DFT results

| compound | symmetry | case | method | remark | result |
|---|---|---|---|---|---|
| isolated neutral Br–Lu atom pair | - | lowest electronic state found, relative to the separated-atom limit | scalar-relativistic LDA | not checked against measurements | interaction potential at an internuclear distance of 0.8 Å 503.9 eV; interaction potential at an internuclear distance of 0.9 Å 311.5 eV; interaction potential at an internuclear distance of 1 Å 196.2 eV; interaction potential at an internuclear distance of 1.1 Å 125.2 eV; interaction potential at an internuclear distance of 1.2 Å 81.57 eV; interaction potential at an internuclear distance of 1.3 Å 53.45 eV |
| TiN (titanium nitride) | Fm-3m | point defect B_i, alternative low-energy site, B coordinated by 4 N, 1.84 Å from the nearest ideal N position | DFT-r2SCAN | - | smallest ħω of the three localized B modes in a rigid host lattice 81 meV; B vibrational energy ħω (middle of three modes, frozen host lattice) 81 meV; highest B vibrational frequency ħω in the rigid-lattice approximation 81 meV |
| interstitial H near the interface of amorphous HfO2 on amorphous InGaZnO4 | - | 5.8 Å into the amorphous InGaZnO4 from interface 2, bonded to 1 O at charge +1, bonded to 1 O at charge -1, Fermi level at the VBM of amorphous InGaZnO4, against H2 molecules | DFT-HSE06 | one site in one model; not checked against measurements | defect formation energy in charge state +1 -3.45 eV |
| decomposition of *CH3NH to *CH3 and *NH over ScSi(010) terminated by both Sc and Si (lattice constants c < a < b) | - | - | harmonic transition-state theory on rev-vdW-DF2 | this method missed its lab check on barriers; the program warned about an electronic state | log10 of the reverse reaction rate per site in s⁻¹ at unit coverages and 300 °C -2.7 |